DFT results

crystal & system & theory & minimum Zr–B separation [Å] & energy required to deform the sheet [eV] \\
\hline
Zr adatom on freestanding h-BN monolayer with a one-ring, six-atom pore, 6 rim atoms each bonded to one H & at the saddle point for penetration through the sheet & r²SCAN+rVV10 & 2.48 & 2.94 \\